DFT results

We ran r2SCAN on NbMoGe2Si2 (F222) (-2.25% uniaxial strain along [100]) and found that its cell volume per atom is 14.8 Å³ per atom. We ran PBEsol on κ-AlFe3C (Pm-3m) (remark: doubtful) and found that its average nearest-neighbor distance ⟨dNN⟩ is 1.999 Å, its lattice parameter along the a axis is 3.692 Å and its Fe-site bond length averaged over the 2 nearest neighbours is 1.846 Å. Experiment gives it a = 3.758 Å (CaTiO3 type). We ran PBE on Bi4Cr2CaSr (P4mm) (remark: not the ground state) and found that its net magnetic moment μ is 0.98 Bohr magnetons per atom. When Ta2YLaO8 (P2) ((010)-plane biaxial strain: +2%, cell clamped out of plane) is calculated with MACE-MPA-0 (machine-learned potential), the elastic strain energy is 12.18 meV/atom and the mean in-plane stress σ∥ (positive = tensile) is 6.949 GPa.